Computed values

[r²SCAN with HSE06 band edges] TaInSr2O6 [P21/c], Li dopant on a Sr site: transition level above valence band (0/-1) = 0.95 eV, transition level below conduction band (0/-1) = 4.90 eV
[DFT-HSE06] CuAu2InO6 [C2/c]: calculated layer band gap = 2.15 eV
[r²SCAN+rVV10] CdNaSb [Pnma], (101) surface, NaSb-terminated, with Na beneath: surface energy = 0.52 J/m²
[r²SCAN+rVV10] ordered CaI0.5Br1.5 [R-3m]: energy above hull = 6 meV/atom, cohesive energy = 3.90 eV/atom, density = 3.57 g/cm³, formation energy with spin-orbit coupling = -2.172 eV/atom